Relaxed structures from a DFT study of Se on P's site at the P core of the 90° Shockley partial in InP (F-43m)

They can include metastable forms and reference structures, such as a clean host or a free molecule. Learned potentials proposed many of the starting structures, and made any amorphous part.

The defect in the dipole's cell (In288P287Se, net moment 1 μB), relaxed in r2SCAN:
576
Lattice="20.4103 -20.5032 0.021 22.9027 20.5032 -0.0398 0 0 16.707" pbc="T T T"
P 21.228 -17.529 0.019
In 23.618 -16.666 0.019
P 16.282 -14.097 0.026
In 18.698 -13.243 0.021
P 11.419 -10.683 0.032
P 18.673 -10.68 0.012
In 13.842 -9.809 0.008
In 21.086 -9.826 0.005
P 21.132 -7.265 0.001
In 30.637 -6.512 0.005
In 8.951 -6.392 0.026
P 8.858 -3.832 0.029
In 3.967 -2.99 0.019
P 39.649 -0.434 0.001
In 1.139 0.421 0.006
P 36.873 2.949 0.021
In 39.286 3.841 0.002
In 17.387 3.911 -0.008
P 31.901 6.317 0.029
P 24.603 6.413 -0.014
P 17.443 6.453 -0.003
In 27.028 7.248 -0.008
In 34.317 7.231 0.012
In 19.835 7.295 -0.013
P 19.838 9.845 -0.003
P 27.055 9.813 -0.007
In 15.039 10.655 0.021
In 22.237 10.698 -0.012
In 29.475 10.664 0.009
P 29.441 13.231 -0.007
P 22.181 13.254 -0.01
In 17.36 14.096 0.017
In 24.586 14.102 -0.014
P 24.459 16.659 -0.024
In 19.601 17.525 -0.001
P 37.639 -3.857 0.061
In 33.038 -3.225 0.142
P 3.582 -0.443 0.051
In 8.178 0.433 0.081
In 37.181 0.375 0.125
In 31.895 3.722 0.082
P 14.987 13.202 0.066
Se 32.78 -0.627 0.161
In 14.549 0.597 0.196
In 12.066 0.601 1.477
P 12.756 -3.731 1.938
In 12.671 -6.314 2.038
P 22.947 -0.428 2.044
In 25.405 0.43 1.966
P 11.434 3.04 2.025
P 25.72 2.98 2.047
In 13.795 3.951 2.049
In 9.066 7.293 2.036
P 22.876 20.058 2.049
P 17.632 -17.512 2.117
In 20.035 -16.655 2.111
P 19.917 -14.099 2.103
P 27.086 -14.057 2.07
In 15.036 -13.269 2.117
In 22.319 -13.245 2.097
P 15.038 -10.687 2.103
P 22.282 -10.689 2.091
P 29.452 -10.674 2.071
In 31.865 -9.886 2.08
In 10.216 -9.782 2.123
In 17.463 -9.825 2.101
In 24.679 -9.826 2.087
P 31.846 -7.353 2.074
P 17.514 -7.256 2.101
P 24.706 -7.273 2.082
P 10.232 -7.192 2.111
In 19.941 -6.404 2.09
In 27.105 -6.427 2.077
P 27.204 -3.873 2.065
P 5.224 -3.829 2.118
P 20.094 -3.843 2.091
In 22.522 -2.968 2.068
In 29.598 -3.032 2.077
In 15.282 -2.932 2.058
In 36.493 -2.878 2.147
P 30.026 -0.504 2.073
P 15.903 -0.443 2.112
P 35.868 -0.424 2.149
In 4.782 0.429 2.146
In 18.276 0.43 2.097
In 40.869 0.436 2.061
P 4.394 2.973 2.083
P 18.511 2.986 2.076
In 35.601 3.706 2.131
In 28.186 3.793 2.051
In 6.748 3.905 2.053
In 20.906 3.86 2.071
P 35.519 6.31 2.093
P 21.006 6.416 2.076
P 28.252 6.368 2.069
P 13.846 6.482 2.078
In 30.69 7.206 2.117
In 16.25 7.281 2.085
In 23.409 7.279 2.074
P 16.243 9.825 2.099
P 23.436 9.838 2.078
P 30.71 9.795 2.094
In 18.633 10.685 2.085
In 25.848 10.69 2.078
P 18.576 13.235 2.088
P 25.81 13.252 2.077
In 20.964 14.098 2.079
In 28.226 14.112 2.083
P 20.832 16.65 2.069
In 23.22 17.509 2.062
In 34.209 -6.445 2.182
In 7.644 -2.933 2.152
P 33.089 2.843 2.218
P 34.158 -3.894 2.293
P 7.233 -0.392 2.268
In 32.466 0.366 2.601
P 12.328 -0.432 3.85
In 37.291 0.408 4.038
P 30.637 -4.078 4.136
In 11.638 -2.896 4.092
P 26.411 -0.443 4.135
In 28.798 0.417 4.054
P 14.93 2.974 4.116
P 7.881 3.104 4.149
In 10.269 3.946 4.121
In 24.512 3.852 4.135
P 10.264 6.484 4.119
In 27.041 7.269 4.148
P 21.23 -17.522 4.201
In 23.624 -16.662 4.196
P 16.296 -14.09 4.198
P 23.51 -14.108 4.186
In 18.71 -13.239 4.191
In 25.9 -13.248 4.176
P 11.421 -10.689 4.205
P 18.681 -10.68 4.185
P 25.853 -10.699 4.173
In 28.249 -9.869 4.162
In 13.833 -9.776 4.182
In 21.092 -9.828 4.18
P 21.133 -7.27 4.176
P 28.243 -7.332 4.163
P 13.858 -7.189 4.16
In 30.657 -6.595 4.167
In 16.308 -6.369 4.185
In 23.537 -6.403 4.169
In 9.027 -6.254 4.199
P 37.695 -3.87 4.182
P 16.426 -3.804 4.19
P 23.672 -3.848 4.162
P 9.065 -3.644 4.205
In 3.935 -3.001 4.195
In 18.894 -2.965 4.172
In 26.079 -2.99 4.151
P 3.542 -0.456 4.182
P 19.35 -0.433 4.226
P 39.735 -0.428 4.164
In 1.137 0.43 4.171
In 14.721 0.403 4.192
In 21.783 0.439 4.157
P 29.363 2.933 4.175
P 22.089 2.989 4.153
P 36.909 2.965 4.204
In 17.319 3.84 4.154
In 39.314 3.853 4.167
P 31.891 6.316 4.229
P 17.411 6.397 4.168
P 24.618 6.416 4.152
In 34.316 7.223 4.177
In 12.66 7.298 4.164
In 19.806 7.261 4.162
P 12.646 9.833 4.164
P 19.824 9.816 4.167
P 27.08 9.84 4.159
In 15.046 10.654 4.185
In 22.222 10.68 4.166
In 29.504 10.714 4.17
P 15.014 13.195 4.215
P 22.169 13.236 4.165
P 29.509 13.299 4.162
In 17.387 14.088 4.176
In 24.571 14.088 4.163
P 24.436 16.643 4.155
In 19.646 17.527 4.163
In 31.876 3.725 4.298
In 32.929 -3.126 4.411
In 8.36 0.587 4.385
P 32.291 -0.651 5.104
In 10.849 0.591 5.634
P 30.204 -0.637 5.926
P 27.197 -3.893 6.244
In 29.597 -3.126 6.21
In 22.512 -2.976 6.249
P 36.229 -0.469 6.181
In 40.907 0.446 6.239
In 25.311 0.465 6.233
P 11.442 3.034 6.175
P 18.486 2.98 6.246
P 25.685 3.005 6.24
In 20.894 3.845 6.237
In 13.83 3.863 6.216
In 28.13 3.859 6.221
P 13.842 6.416 6.23
P 21 6.406 6.248
In 9.068 7.286 6.215
In 23.406 7.266 6.24
In 25.844 10.674 6.248
P 25.8 13.234 6.248
In 28.214 14.09 6.243
P 22.918 20.069 6.248
P 17.628 -17.509 6.304
In 20.035 -16.654 6.295
P 19.915 -14.097 6.285
P 27.087 -14.066 6.276
In 15.078 -13.223 6.283
In 22.319 -13.246 6.277
P 15.053 -10.654 6.269
P 22.282 -10.689 6.271
P 29.453 -10.675 6.252
In 31.858 -9.869 6.275
In 10.216 -9.779 6.287
In 17.478 -9.815 6.271
In 24.68 -9.827 6.26
P 17.523 -7.254 6.262
P 24.707 -7.274 6.258
P 31.852 -7.333 6.278
P 10.229 -7.19 6.284
In 34.243 -6.508 6.335
In 19.946 -6.403 6.262
In 27.11 -6.445 6.254
In 12.667 -6.308 6.269
P 5.201 -3.858 6.271
P 20.09 -3.847 6.254
P 12.737 -3.721 6.273
In 36.535 -3.017 6.272
In 7.609 -2.935 6.267
In 15.242 -2.917 6.299
P 6.989 -0.445 6.306
P 22.909 -0.434 6.259
In 4.625 0.422 6.301
In 18.115 0.436 6.301
P 4.385 2.979 6.268
In 35.674 3.84 6.291
In 6.753 3.89 6.259
P 28.231 6.417 6.251
P 35.565 6.403 6.271
In 30.671 7.247 6.285
In 16.234 7.263 6.253
P 16.239 9.811 6.268
P 23.431 9.826 6.251
P 30.702 9.825 6.265
In 18.633 10.666 6.255
P 18.585 13.215 6.254
In 20.97 14.092 6.257
P 20.844 16.645 6.251
In 23.23 17.514 6.251
P 34.21 -3.967 6.415
P 15.652 -0.38 6.416
P 33.249 2.925 6.403
In 33.919 0.45 6.767
P 10.568 -0.445 8.005
In 29.091 0.442 8.121
P 26.606 -0.429 8.229
P 25.877 -10.657 8.35
In 28.28 -9.818 8.338
P 28.304 -7.267 8.341
P 13.887 -7.228 8.338
In 23.542 -6.399 8.345
P 30.791 -3.874 8.33
P 16.471 -3.842 8.348
P 23.684 -3.838 8.336
In 18.916 -2.985 8.349
In 26.091 -2.959 8.316
In 11.267 -2.912 8.262
P 39.779 -0.45 8.34
In 21.734 0.447 8.331
In 37.383 0.394 8.25
P 7.943 2.976 8.318
P 22.063 2.994 8.337
P 29.391 2.978 8.282
P 15.008 3.105 8.328
In 10.294 3.909 8.259
In 17.384 3.908 8.338
In 24.485 3.866 8.327
P 10.259 6.448 8.294
P 24.596 6.421 8.34
P 17.443 6.45 8.342
In 12.662 7.255 8.313
In 19.835 7.291 8.339
In 27.019 7.262 8.344
P 12.652 9.792 8.324
P 19.837 9.841 8.348
P 27.05 9.823 8.346
In 22.237 10.69 8.343
P 22.181 13.246 8.347
P 29.438 13.236 8.341
In 17.395 14.039 8.346
In 24.586 14.093 8.341
P 24.46 16.65 8.338
In 19.647 17.496 8.344
P 21.237 -17.522 8.386
In 23.626 -16.656 8.376
P 16.286 -14.09 8.379
P 23.52 -14.098 8.366
In 18.704 -13.238 8.373
In 25.902 -13.205 8.352
P 11.417 -10.673 8.382
P 18.675 -10.676 8.365
In 13.84 -9.802 8.363
In 21.089 -9.823 8.358
P 21.132 -7.262 8.354
In 8.948 -6.382 8.372
In 16.327 -6.398 8.355
In 30.707 -6.436 8.354
P 37.698 -3.92 8.359
P 8.852 -3.824 8.368
In 3.967 -2.997 8.372
P 3.565 -0.454 8.435
P 19.326 -0.447 8.356
In 1.149 0.429 8.402
In 8.188 0.405 8.363
P 36.896 2.934 8.376
In 31.878 3.775 8.418
In 39.305 3.853 8.356
P 31.886 6.356 8.375
In 34.311 7.244 8.355
In 15.047 10.633 8.362
In 29.472 10.672 8.355
P 15.01 13.177 8.406
In 14.553 0.597 8.547
In 33.2 -3.09 8.574
P 33.954 -0.625 9.207
In 12.041 0.624 9.765
P 35.988 -0.619 10.158
P 12.74 -3.711 10.295
P 29.985 -0.5 10.271
In 25.371 0.446 10.324
P 11.437 3.057 10.347
P 27.092 -14.074 10.427
P 22.285 -10.685 10.443
P 29.449 -10.684 10.423
In 31.861 -9.906 10.426
In 24.683 -9.822 10.438
P 31.843 -7.373 10.424
P 24.715 -7.269 10.43
In 19.937 -6.407 10.443
In 27.115 -6.423 10.421
In 12.667 -6.298 10.394
P 27.213 -3.867 10.401
P 20.088 -3.845 10.444
In 22.513 -2.968 10.42
In 29.611 -3.045 10.399
In 15.271 -2.94 10.418
P 22.927 -0.427 10.4
In 40.872 0.447 10.446
P 4.408 2.972 10.442
P 18.498 2.987 10.433
P 25.705 2.991 10.4
In 35.548 3.709 10.442
In 28.165 3.817 10.402
In 6.769 3.885 10.378
In 20.897 3.86 10.433
In 13.801 3.959 10.386
P 35.508 6.311 10.433
P 20.999 6.417 10.435
P 28.243 6.386 10.423
P 13.848 6.485 10.423
In 9.07 7.282 10.377
In 16.255 7.272 10.433
In 23.405 7.277 10.435
P 16.248 9.813 10.449
P 23.432 9.837 10.438
P 30.705 9.817 10.444
In 18.637 10.674 10.442
In 25.845 10.687 10.438
P 25.807 13.249 10.437
In 20.97 14.087 10.439
In 28.224 14.105 10.437
P 20.839 16.641 10.438
In 23.227 17.505 10.426
P 22.868 20.054 10.434
P 17.638 -17.508 10.475
In 20.044 -16.649 10.472
P 19.917 -14.095 10.459
In 15.029 -13.272 10.465
In 22.32 -13.241 10.45
P 15.034 -10.689 10.456
In 10.215 -9.774 10.473
In 17.46 -9.828 10.454
P 17.511 -7.26 10.455
P 10.23 -7.185 10.459
In 34.227 -6.556 10.54
P 5.221 -3.834 10.474
In 36.52 -3.13 10.461
In 7.644 -2.956 10.495
P 15.858 -0.443 10.497
In 4.779 0.427 10.498
In 18.245 0.433 10.475
In 30.676 7.235 10.466
P 18.581 13.225 10.451
P 7.245 -0.407 10.58
P 33.026 2.882 10.555
P 34.176 -4.025 10.688
In 32.293 0.414 10.842
P 12.183 -0.395 12.207
In 28.815 0.414 12.34
In 37.112 0.421 12.433
In 10.311 3.956 12.445
In 23.632 -16.66 12.548
P 16.277 -14.107 12.548
P 23.508 -14.109 12.539
In 18.696 -13.251 12.544
In 25.899 -13.255 12.526
P 18.674 -10.69 12.537
P 25.85 -10.706 12.524
In 28.245 -9.878 12.514
In 13.833 -9.774 12.534
In 21.086 -9.834 12.531
P 21.131 -7.276 12.524
P 28.235 -7.34 12.511
P 13.859 -7.186 12.51
In 30.65 -6.611 12.515
In 16.31 -6.371 12.54
In 23.535 -6.406 12.515
P 30.622 -4.094 12.467
P 23.672 -3.85 12.504
P 16.428 -3.806 12.545
In 18.897 -2.967 12.529
In 26.077 -2.989 12.488
In 11.609 -2.902 12.451
P 3.551 -0.458 12.547
P 26.426 -0.443 12.46
P 39.584 -0.439 12.456
In 21.787 0.437 12.526
P 29.357 2.935 12.506
P 14.911 2.984 12.47
P 22.086 2.988 12.512
P 36.855 2.968 12.519
P 7.921 3.117 12.507
In 17.312 3.839 12.514
In 24.511 3.848 12.501
In 39.293 3.834 12.51
P 17.405 6.397 12.527
P 24.617 6.412 12.513
P 10.266 6.486 12.47
In 34.313 7.23 12.524
In 12.665 7.295 12.513
In 19.801 7.263 12.524
In 27.041 7.263 12.516
P 12.644 9.826 12.514
P 19.819 9.82 12.534
P 27.079 9.834 12.52
In 15.055 10.613 12.547
In 22.219 10.681 12.527
In 29.502 10.709 12.532
P 22.166 13.238 12.533
P 29.504 13.294 12.519
In 17.387 14.062 12.546
In 24.571 14.088 12.524
P 24.436 16.645 12.522
In 19.63 17.521 12.515
P 21.239 -17.524 12.559
P 11.421 -10.684 12.554
In 9.025 -6.276 12.554
P 37.686 -3.887 12.58
P 9.055 -3.665 12.554
In 3.938 -3.005 12.553
P 19.349 -0.434 12.586
In 1.131 0.427 12.551
In 14.643 0.424 12.552
In 31.846 3.782 12.63
P 31.878 6.357 12.575
P 15.026 13.146 12.588
In 32.914 -3.149 12.732
In 8.274 0.61 12.687
P 32.207 -0.663 13.232
P 30.184 -0.652 14.212
In 10.971 0.623 14.17
In 29.573 -3.144 14.541
P 11.432 3.085 14.55
P 17.602 -17.517 14.646
In 20.018 -16.668 14.641
P 19.901 -14.109 14.636
P 27.089 -14.071 14.625
In 22.306 -13.255 14.628
In 15.078 -13.224 14.639
P 15.054 -10.656 14.619
P 22.271 -10.697 14.622
P 29.446 -10.687 14.605
In 31.852 -9.883 14.627
In 10.219 -9.788 14.645
In 17.479 -9.817 14.625
In 24.668 -9.835 14.608
P 31.828 -7.35 14.632
P 17.528 -7.257 14.613
P 24.692 -7.282 14.606
P 10.231 -7.196 14.641
In 27.094 -6.452 14.599
In 19.951 -6.406 14.614
In 12.668 -6.313 14.622
P 5.211 -3.853 14.63
P 20.102 -3.85 14.604
P 27.171 -3.901 14.584
P 12.737 -3.72 14.619
In 7.63 -2.97 14.626
In 22.527 -2.978 14.602
P 36.164 -0.468 14.602
P 22.954 -0.441 14.607
In 4.67 0.431 14.637
In 25.373 0.445 14.6
In 40.769 0.427 14.588
P 4.401 2.981 14.617
P 18.481 2.98 14.603
P 25.698 2.992 14.597
In 20.892 3.843 14.595
In 28.148 3.825 14.587
In 6.767 3.89 14.63
In 13.85 3.879 14.586
In 35.656 3.851 14.648
P 13.838 6.427 14.591
P 20.999 6.405 14.605
P 28.241 6.391 14.61
P 35.564 6.411 14.617
In 9.071 7.277 14.572
In 16.236 7.262 14.619
In 23.407 7.264 14.599
P 16.238 9.809 14.643
P 23.433 9.825 14.608
P 30.704 9.818 14.626
In 18.626 10.68 14.622
In 25.847 10.673 14.607
P 18.57 13.234 14.642
P 25.805 13.236 14.605
In 20.957 14.106 14.617
In 28.219 14.089 14.603
P 20.818 16.664 14.616
In 23.209 17.523 14.606
P 22.827 20.071 14.585
In 34.224 -6.54 14.681
P 34.171 -4.002 14.738
In 36.483 -3.023 14.659
In 15.246 -2.916 14.653
P 7.074 -0.45 14.674
In 18.101 0.436 14.651
P 33.228 2.97 14.7
In 30.674 7.239 14.66
P 15.625 -0.372 14.755
In 33.83 0.487 14.795
P 10.545 -0.469 16.443
In 29.234 0.373 16.538
In 11.281 -2.949 16.624
P 26.679 -0.444 16.599
P 29.418 2.934 16.645
P 23.508 -14.11 16.714
In 25.887 -13.218 16.701
P 25.852 -10.676 16.699
In 28.254 -9.855 16.692
P 28.243 -7.315 16.694
P 13.891 -7.235 16.686
In 16.331 -6.399 16.705
In 23.541 -6.401 16.7
P 30.647 -3.979 16.684
P 16.48 -3.843 16.696
P 23.692 -3.841 16.691
In 18.928 -2.985 16.698
In 26.102 -2.959 16.678
P 19.351 -0.45 16.685
In 21.763 0.439 16.671
P 7.94 2.994 16.697
P 22.074 2.988 16.686
P 15.011 3.108 16.694
In 10.292 3.922 16.666
In 24.498 3.856 16.682
P 10.259 6.458 16.659
In 12.663 7.264 16.681
P 12.649 9.8 16.683
